Calculated properties

r2SCAN with spin-orbit coupling gives hexagonal LiTaO2 (P63/mmc) a r2SCAN Rashba fraction of the CBM spin texture of 0.00 % and a valley splitting energy at the top of the valence band with the r2SCAN meta-GGA of 0.000 meV.

r2SCAN with spin-orbit coupling gives tetragonal Zn2SiTe4 (I-42m) a r2SCAN Rashba fraction of the CBM spin texture of 0.00 %, a fraction of the CBM spin texture along a single axis (r2SCAN) of 50 %, a r2SCAN overall share of conduction-band-edge spins along a single axis of 50 % and a valley splitting energy at the top of the valence band with the r2SCAN meta-GGA of 0.000 meV.